DFT results

Formula  Space group  System  Method  Result  lab value
VCr3Te6  R-3  -  GGA-PBE  volume 25.2 Å³/atom  -
V3TiO8  P2/m  Sc-for-vanadium substitution (site 2 of 2), 16.7% Sc  r²SCAN  density of states within about 0.4 eV of the Fermi level 0.275 states/eV per atom; spin polarisation near the Fermi level 94.50 %; net spin moment of the cell 4 μB; largest spin moment on one atom 0.918 μB  -
(11-20)-oriented rhombohedral Bi surface  R-3m  6.9 Å film  GGA-PBE  surface energy 0.38 J/m2  Bi (phase not stated): mean surface energy 0.55 J/m² (523 K)
InTe  P63/mmc  ultrathin sheet, 2 layers  PBE+D3(BJ)  cleavage energy 0.30 J/m2  -
SnMgN2  P-6m2  neutral Sn vacancy defect, 32-atom cell  GGA-PBEsol  density of states within about 0.4 eV of the Fermi level 0.542 states/eV per atom  -
TiMoTe4  C2/m  sheet, 2 layers  rev-vdW-DF2  density of states within about 0.2 eV of the Fermi level 0.702 states/eV per atom  -
CdGeN2  R3m  -  SevenNet-l3i5 (machine-learned potential)  volume 14.0 Å³/atom  -
InGaAlAs3  P3m1  (11-20) surface, 4.2 Å film  GGA-PBE  ionization energy 5.32 eV  -